Calculated properties

Calculations on Ta₂MoPt₅ [Cmmm, orthorhombic] with DFT-r2SCAN yield a calculated band gap of 0.00 eV.
With DFT-r2SCAN, we obtain for Ni₂Cu₃Al₅ [Cm, monoclinic] a calculated band gap of 0.00 eV.
Calculations on InAu₃Sn(100) surface [Pmmn, orthorhombic] (3.7 Å film) with DFT-r2SCAN yield a calculated band gap of 0.00 eV.
With DFT-r2SCAN, we obtain for GdGa₂ [P6/mmm, hexagonal] a calculated band gap of 0.00 eV.